## 4H-silicon carbide in P63mc, #186, vanadium substituting for Si paired with F substituting for C, 4H polytype, charge +1, spin 3/2, on the hexagonal site of C and the quasi-cubic site of Si, about C1 symmetry, nucleus: V with 3 C at 2.00 to 2.04 Å and 1 F at 2.05 Å, part of the defect and with the most spin
r2SCAN on HSE06 geometries results
remark: transition-metal guests' couplings missed their lab check; this charge is never the stable one; a state with opposed spins is lower; the ground state is unsure; the orbital term is left out, and may be large
isotropic ⁵¹V hyperfine coupling a: -7.89 MHz
axial ⁵¹V hyperfine coupling b (A∥ = a + 2b): 13.0 MHz